Calculated properties

crystal & case & theory & remark & result \\
\hline
N-decorated O vacancy near the interface of amorphous HfO$_{2}$ on amorphous SiO$_{2}$ & in the amorphous HfO$_{2}$, 0.3 Å away from interface 1 & TASK & one site in one model; the glass itself may hold the carrier; the same calculation in HSE06 missed its lab check & +2/+1 CTL referenced to the VBM of amorphous HfO$_{2}$ 0.26 eV; +1/-1 CTL referenced to the VBM of amorphous HfO$_{2}$ 0.89 eV \\
an O vacancy near the interface of amorphous HfO2 on amorphous Al2O3 & 0.9 Å into the amorphous HfO2 from interface 1, at a site bonded to 1 Al + 2 Hf & r2SCAN & one site in one model; a metastable level in HSE06; the defect moves or rebonds away from this site; a nearby site is lower; a lower state of another sort isn't counted; not converged with the cell's size; a lower structure may be missing; the same calculation in HSE06 missed its lab check & +2/+1 CTL referenced to the VBM of amorphous HfO$_{2}$ 4.09 eV \\
H_i in the interface region of HfO$_{2}$ on In-terminated InAs(001) & 4.7 Å into the amorphous HfO2 from interface 2, the lower cation-terminated (001) face of InAs against HfO2, bonded to 1 O at charge +1, bonded to 2 Hf at charge -1 & HSE06 & one site in one model; one charge is only metastable; this method missed its lab check & +1/-1 CTL referenced to the VBM of amorphous HfO$_{2}$ 3.56 eV; E$_{CBM}$(a-HfO$_{2}$) − ε(+1/-1) 2.00 eV; 0/-1 trap level above the InAs valence band edge -0.47 eV; (0/-1) charge transition level below the CBM of InAs 0.71 eV; 0/-1 CTL referenced to the VBM of amorphous HfO$_{2}$ 1.89 eV; E$_{CBM}$(a-HfO$_{2}$) − ε(0/-1) 3.66 eV \\